titanium film strained to the in-plane lattice constant of bare cubic TaN(100) by RPBE (remark: the same calculation in r2SCAN+rVV10 missed its lab check on wetting; depends on the slab's thickness, as the crystal is unstable; a layer relaxed to another structure in this method; includes a change of the substrate itself; a soft, vacancy-free slab, unlike the real crystal) → formation energy per atom of monolayer 2 relative to the unstrained bulk metal -0.14 eV